Simulation summary

1. α-cristobalite SiO2(101) with 4.9 single silanols per nm², band of the O-H stretch of weakly hydrogen-bonded OH bonded to Si (one mode per cell) at the reacting site after the step O-HfI3* + H → O-HfI2* + HI (earlier: HfI4 binds at O-H and loses I as HI), 1.6 nm² cell: GGA-PBEsol (remark: such values missed their lab check in r2SCAN+rVV10; the product may have lower forms) harmonic vibrational wavenumber ν̃ 3365 1/cm